YZr2Rh3 intermetallic (P4/mmm) / r2SCAN meta-GGA / field gradient Vzz (Y): -6.40 ×10²¹ V/m² / field gradient's asymmetry (Y): 0.00 / field gradient Vzz (Zr): 0.56 ×10²¹ V/m² / field gradient's asymmetry (Zr): 0.00 / quadrupole coupling size (Zr): 2.40 MHz / highest NQR line (Zr): 0.721 MHz
C24H20AsI (I-4) / r2SCAN+rVV10 / energy above hull: 183 meV/atom / cohesive energy: 5.10 eV/atom / density: 1.76 g/cm³ / formation energy with spin-orbit coupling: 0.038 eV/atom
C3H6ClN3O4 (Cmc21) / r2SCAN+rVV10 / nearest neighbours (H–N): 1.03 Å / nearest neighbours (C–H): 1.09 Å / nearest neighbours (O–N): 1.21 Å / nearest neighbours (C–N): 1.51 Å / nearest neighbours (H–Cl): 2.03 Å
Pt2Bi intermetallic (C2/m) / r2SCAN meta-GGA (remark: metallic, and in good metals electrons carry most of the heat) / bulk over shear modulus: 4.05 / longitudinal sound speed: 2.54 km/s / transverse sound speed: 1.09 km/s / mean sound speed: 1.24 km/s / Debye temperature: 133 K / minimum lattice thermal conductivity: 0.35 W/(m K)